Simulation summary

With HISS, we obtain for an N vacancy with added 2 F near the interface of Si3N4 on Si(001) (located in Si, interface 1 at a distance of 0.1 Å) (remark: one site in one model; shallow levels aren't counted) a stable charge state at the Si VBM of 1 e and a charge state of lowest formation energy at the Si conduction band minimum of 0.00 e.
Calculations on a Si dangling bond (backed by three Si) near the interface of HfO2/nitrided SiO2 on Si(001) (1.1 Å into the silicon from its upper (001) interface with SiO2 (interface 1)) with HISS (remark: one site in one model; shallow levels aren't counted) yield a stable charge state at the Si VBM of 1 e and a charge state of lowest formation energy at the Si conduction band minimum of -1 e.
With TASK, we obtain for H interstitial near the SiO2–Si(110) interface (d = 1.5 Å into Si from interface 1, 2-fold Si coordination for q = +1, 1-fold for q = -1) (remark: one site in one model; shallow levels aren't counted; its depth differs with its charge) a stable charge state at the Si VBM of 1 e and a charge state of lowest formation energy at the Si conduction band minimum of -1 e.
With DFT-HSE06, we obtain for H interstitial near the Si4O5N2–Si(001) interface (d = 2.4 Å into Si from interface 1, 2-fold Si coordination for q = +1, 1-fold for q = -1) (remark: one site in one model; shallow levels aren't counted; its depth differs with its charge) a stable charge state at the Si VBM of 1 e and a charge state of lowest formation energy at the Si conduction band minimum of -1 e.